DFT results

[r²SCAN] Ni₆CuZn in P6̄m2, hexagonal: net magnetic moment μ = 0.41 μ_B/atom
[r2SCAN+U] Na₃NpO₄ in Fmmm, orthorhombic: net magnetic moment μ = 0.00 μ_B/atom
[r²SCAN] Zr₅Au₃ in P4/mmm, tetragonal: net magnetic moment μ = 0.00 μ_B/atom
[r²SCAN] Mg₃VAu₁₂ in P4/mmm, tetragonal: net magnetic moment μ = 0.00 μ_B/atom
[r²SCAN] Y₆O in Pnma, orthorhombic: net magnetic moment μ = 0.00 μ_B/atom
[r²SCAN] Mo2Ni3Pt3 in Immm: net magnetic moment μ = 0.14 μ_B/atom
[r2SCAN+U] Ba3ZnU2O9 in P-3m1: net magnetic moment μ = 0.00 μ_B/atom
[r²SCAN] Gd₂Mn₃Cu₉P₇ in P6̄, hexagonal: net magnetic moment μ = 0.44 μ_B/atom